DFT results

Calculations on Hf₂Ga₃ (space group Fdd2) with r2SCAN meta-GGA yield a ρ of 10.85 g/cc, an energy relative to competing phases of -18 meV atom⁻¹, an atomization energy per atom of 4.84 eV per atom and a total DOS at the Fermi energy of 0.42 per eV per atom.
With r2SCAN+rVV10, we obtain for Dy₂MgTiO₆ (space group P2₁/c) a ρ of 7.35 g/cc and an energy relative to competing phases of -21 meV atom⁻¹.
Calculations on K₂CuNbS₄ (space group Fddd) with r2SCAN+rVV10 yield a ρ of 2.94 g/cc, an energy relative to competing phases of -5 meV atom⁻¹ and an atomization energy per atom of 4.36 eV per atom.
With r2SCAN meta-GGA, we obtain for Hf₂NbAl(110) surface (space group Cmcm) a work function of 3.93 eV.
With r2SCAN meta-GGA, we obtain for PbSnTe₂ (space group R3̄m) a ρ of 7.16 g/cc, an energy relative to competing phases of 4 meV atom⁻¹ and an atomization energy per atom of 3.02 eV per atom.
With r2SCAN meta-GGA, we obtain for Pd₅P (space group C2/m) a ΔE_f of -0.34 eV per atom.
With HSE06 hybrid DFT, we obtain for SrGa₁₂O₁₉ (space group P6₃mc) an average volume per atom of 10.4 Å³ per atom.
With r2SCAN+rVV10, we obtain for zincblende CdTe(331) surface (space group F4̄3m) (remark: may be polar) a γ_surf of 0.49 J/m^2.
Calculations on ScIn₃S₆ (space group R3) with r2SCAN meta-GGA yield a magnetic moment of 0.00 Bohr magnetons per atom.
With r2SCAN meta-GGA, we obtain for NaTl₂Pb (space group I4/mmm) a computed energy band gap of 0.00 eV.
With Boltzmann equation in r2SCAN+U, we obtain for ilmenite-type MnSnO₃ (remark: without scattering by spins) a lattice thermal conductivity anisotropy κ_max/κ_min at 300 K (r2SCAN+U, BTE) of 1.34, a smallest eigenvalue of the κ_lat tensor (r2SCAN+U, T = 300 K) of 6.98 W/m-K and a r2SCAN+U BTE lattice thermal conductivity κ_lat at 300 K, averaged over x, y and z of 8.56 W/m-K.
With r2SCAN+rVV10, we obtain for Na4WO5 (space group P-1) a magnetic moment of 0.00 Bohr magnetons per atom.
With r2SCAN meta-GGA, we obtain for Sc₃TiN₄ (space group Cmmm) a magnetic moment of 0.00 Bohr magnetons per atom.
Calculations on LiGdSb₂ (space group P4/nmm) with Meep, on r2SCAN yield a wire-grid extinction ratio (ER) at λ = 365 nm of 27.9 dB and a WGP transmission T (λ = 365 nm) of 65 %.
When CaAl2O4 (P21/c) is measured, the density is 2.981 g/cm³ (298 K). With B3LYP, we obtain for CaAl2O4 (space group P21/m) a computed minimum direct band gap of 7.16 eV, a ρ of 3.57 g/cc and an energy relative to competing phases of 75 meV atom⁻¹.
Calculations on ordered UGe₁.₅Si₁.₅ (space group Pmmm) with r2SCAN meta-GGA yield a shear modulus μ of 75 GPa and a Young modulus of 181 GPa.
Calculations on TmRuZn (space group Pnma) with r2SCAN meta-GGA yield a logarithmic average phonon frequency ω_log in r2SCAN of 10.8 meV and a r2SCAN product λ⟨ω²⟩ of EPC constant and mean square phonon frequency of 57 meV².
With r2SCAN+rVV10, with independent particles, we obtain for Zr₁₀In₃Bi₃ (space group P6̄2m) (gap: HSE06) a thickness giving an optical density (OD) of 3 at a wavelength of 193 nm of 48 nm, a 193 nm refractive index (RI) of the film of 1.87 and an optical constant k of the film at 193 nm of 2.23.
In experiments on SnO2 (rutile, P42/mnm), the thermal conductivity is 55 W/(m K) (in the basal plane). In experiments on SnO2 (tetragonal, P42/mnm), the thermal conductivity is 51.4 W/(m K) (single crystal, along c, 298 K, laser flash). With Boltzmann equation in PET-MAD, on a structure that the potential relaxed and DFT didn't, we obtain for SnO2 (space group Pbcn) (temperature: 300, grain: 20) an off-diagonal share of the lattice thermal conductivity at 300 K in an MLIP-based BTE calculation of 1.03 %, a Γ_4ph/Γ_total of heat-carrying modes (300 K, BTE, ML potential) of 2.8 %, a phonon mean free path at 50% cumulative lattice thermal conductivity at 300 K (BTE, machine-learning potential) of 99.5 nm, an a-axis lattice thermal conductivity at 300 K (BTE, machine-learned potential) of 27.52 W/m-K, a b-axis lattice thermal conductivity at 300 K (machine-learned interatomic potential, phonon BTE) of 24.49 W/m-K and a c-axis lattice thermal conductivity at 300 K from the Boltzmann transport equation with a machine-learned potential of 31.12 W/m-K.
With r2SCAN meta-GGA, we obtain for V₂PdN (space group P6₃/mmc) an electrical resistivity of a square nanowire 8 nm wide at 300 K (r2SCAN, with any SOC correction) of 31.0 μΩ cm, an electron Drude lifetime τ_D at T = 300 K from r2SCAN, with spin–orbit correction if any of 11.4 fs, a phonon contribution to the resistivity at 77 K from Ziman's formula with the r2SCAN functional and any spin-orbit coupling (SOC) correction of 2.13 μΩ cm, a plasma frequency ω_p (r²SCAN, with any spin-orbit correction) of 4.50 eV, a (1/ρ)(dρ/dT) of the phonon-limited resistivity at 300 K in r2SCAN with any SOC correction of 0.408 % per K and a maximum-to-minimum directional resistivity ratio from r2SCAN with any spin-orbit coupling correction of 1.17.
Calculations on TiAg₃ (space group P4/nmm) with r2SCAN meta-GGA yield a ΔE_f of -0.03 eV per atom.
Calculations on Zn₃V₂O₈ (space group Cmce) (temperature: 300, mass of: Zn, mass: 24.3) with Boltzmann equation in r2SCAN, with Zn's mass set to 24.3 yield a wave-like tunneling fraction of the lattice thermal conductivity at 300 K from the Boltzmann transport equation in r2SCAN with the mass of one element altered of 16.74 %, a relative weight of four-phonon processes in the scattering of heat-conducting phonons at 300 K after changing the mass of one atomic species (r2SCAN Boltzmann transport) of 8.3 %, a phonon mean free path at 50% cumulative lattice thermal conductivity at 300 K (BTE, r2SCAN, one element's mass changed) of 23.8 nm, a r2SCAN phonon thermal conductivity in the a direction at 300 K from Boltzmann transport theory with one element's mass artificially altered of 3.89 W/m-K, a κ_L along b at 300 K (r2SCAN, phonon BTE, modified mass for one element) of 3.91 W/m-K and a lattice thermal conductivity along the c axis at 300 K (BTE, r2SCAN, one element's mass modified) of 5.37 W/m-K.
With r2SCAN meta-GGA, we obtain for Sc₃MoN₄ (space group P2/c) a ρ of 5.46 g/cc, an energy relative to competing phases of -7 meV atom⁻¹ and an atomization energy per atom of 6.39 eV per atom.
With perturbation theory (r2SCAN), we obtain for ZnAlAsSe (space group Pmn2₁) (temperature: 900, bands: hse06, carriers: holes, doping: 19) a clamped-ion permittivity ε_∞ used for AMSET transport calculations of 7.3.